Pr(SO4)(OH) (P2_1/c, no. 14) was studied in r2SCAN shifted to the HSE06 gap (remark: 4f levels left out), where its direct absorption edge (α = 1 μm⁻¹) equals 7.60 eV, its calculated onset energy in excess of the band gap E_g equals 0.27 eV, its direct absorption edge (α = 10 μm⁻¹) equals 7.79 eV, its absorption coefficient at 589 nm from direct transitions equals 0.00 per μm and its photovoltaic efficiency limit of a 0.5 μm film from direct optical transitions equals 0.0 %. Within r2SCAN shifted to the HSE06 gap, RbK2LuV2O8 (P-3m1, no. 164) is found to have a direct absorption edge (α = 1 μm⁻¹) of 5.12 eV, a calculated onset energy in excess of the band gap E_g of 0.12 eV, a direct absorption edge (α = 10 μm⁻¹) of 5.34 eV, an absorption coefficient at 589 nm from direct transitions of 0.00 per μm and a photovoltaic efficiency limit of a 0.5 μm film from direct optical transitions of 0.0 %. Within r2SCAN+U shifted to the HSE06 gap, Ca2MnTa2O8 (C2/c) is found to have a direct absorption edge (α = 1 μm⁻¹) of 4.53 eV, a calculated onset energy in excess of the band gap E_g of 0.11 eV, a direct absorption edge (α = 10 μm⁻¹) of 4.73 eV, an absorption coefficient at 589 nm from direct transitions of 0.00 per μm and a photovoltaic efficiency limit of a 0.5 μm film from direct optical transitions of 0.0 %. Within r2SCAN shifted to the HSE06 gap, Bi6ZnO7(PO4)2 (C2, no. 5) is found to have a direct absorption edge (α = 1 μm⁻¹) of 4.35 eV, a calculated onset energy in excess of the band gap E_g of 0.30 eV, a direct absorption edge (α = 10 μm⁻¹) of 5.04 eV, an absorption coefficient at 589 nm from direct transitions of 0.00 per μm and a photovoltaic efficiency limit of a 0.5 μm film from direct optical transitions of 0.0 %. Within r2SCAN+rVV10 shifted to the HSE06 gap, Fr4TiSe4 (I-42m, no. 121) is found to have a direct absorption edge (α = 1 μm⁻¹) of 3.09 eV, a calculated onset energy in excess of the band gap E_g of 0.01 eV, a direct absorption edge (α = 10 μm⁻¹) of 3.32 eV, an absorption coefficient at 589 nm from direct transitions of 0.00 per μm and a photovoltaic efficiency limit of a 0.5 μm film from direct optical transitions of 3.5 %. Within r2SCAN shifted to the HSE06 gap, Bi2OF4 (C2/c, no. 15) is found to have a direct absorption edge (α = 1 μm⁻¹) of 5.84 eV, a calculated onset energy in excess of the band gap E_g of 0.14 eV, a direct absorption edge (α = 10 μm⁻¹) of 6.18 eV, an absorption coefficient at 589 nm from direct transitions of 0.00 per μm and a photovoltaic efficiency limit of a 0.5 μm film from direct optical transitions of 0.0 %. C12H9ClFNO3 (P-1, no. 2) was studied in r2SCAN+rVV10 shifted to the HSE06 gap, where its direct absorption edge (α = 1 μm⁻¹) equals 3.62 eV, its calculated onset energy in excess of the band gap E_g equals 0.14 eV, its direct absorption edge (α = 10 μm⁻¹) equals 3.77 eV, its absorption coefficient at 589 nm from direct transitions equals 0.00 per μm and its photovoltaic efficiency limit of a 0.5 μm film from direct optical transitions equals 0.8 %. Sc4Ti3O12 (P1, no. 1) was studied in r2SCAN shifted to the HSE06 gap, where its direct absorption edge (α = 1 μm⁻¹) equals 4.71 eV, its calculated onset energy in excess of the band gap E_g equals 0.15 eV, its direct absorption edge (α = 10 μm⁻¹) equals 4.85 eV, its absorption coefficient at 589 nm from direct transitions equals 0.00 per μm and its photovoltaic efficiency limit of a 0.5 μm film from direct optical transitions equals 0.0 %. Within r2SCAN shifted to the HSE06 gap, SrSiTeO6 (P-31c, no. 163) is found to have a direct absorption edge (α = 1 μm⁻¹) of 5.77 eV, a calculated onset energy in excess of the band gap E_g of 0.33 eV, a direct absorption edge (α = 10 μm⁻¹) of 6.13 eV, an absorption coefficient at 589 nm from direct transitions of 0.00 per μm and a photovoltaic efficiency limit of a 0.5 μm film from direct optical transitions of 0.0 %. Within r2SCAN shifted to the HSE06 gap, Na4FeH6 (P4/mnc, no. 128) is found to have a direct absorption edge (α = 1 μm⁻¹) of 3.63 eV, a calculated onset energy in excess of the band gap E_g of 0.30 eV, a direct absorption edge (α = 10 μm⁻¹) of 5.43 eV, an absorption coefficient at 589 nm from direct transitions of 0.00 per μm and a photovoltaic efficiency limit of a 0.5 μm film from direct optical transitions of 0.9 %. Within r2SCAN shifted to the HSE06 gap, Sm2GeB2O8 (Pbcn, no. 60) (remark: 4f levels left out) is found to have a direct absorption edge (α = 1 μm⁻¹) of 6.97 eV, a calculated onset energy in excess of the band gap E_g of 0.31 eV, a direct absorption edge (α = 10 μm⁻¹) of 7.47 eV, an absorption coefficient at 589 nm from direct transitions of 0.00 per μm and a photovoltaic efficiency limit of a 0.5 μm film from direct optical transitions of 0.0 %. Within r2SCAN+rVV10 shifted to the HSE06 gap, caesium tetrabromozincate (Cs2ZnBr4) (P2_1/m, no. 11) is found to have a direct absorption edge (α = 1 μm⁻¹) of 5.10 eV, a calculated onset energy in excess of the band gap E_g of 0.09 eV, a direct absorption edge (α = 10 μm⁻¹) of 5.79 eV, an absorption coefficient at 589 nm from direct transitions of 0.00 per μm and a photovoltaic efficiency limit of a 0.5 μm film from direct optical transitions of 0.0 %.